formula, system, functional, remark, nearest-neighbor H-Cu distance (shortest) [Å], avg. Bader charge (H solutes) [e], mean volume of the Voronoi polyhedra centred on solute hydrogen atoms [Å3]
H at the (3 4̄ 0)/(2 1̄1 10) Σ75 asymmetric GB (52.2°) of fcc Cu, "lowest arrangement found, 4.17 solute atoms per nm²", r2SCAN, the solute changed the boundary's structure; may depend on the cell's size, 1.67, -0.29, 7.7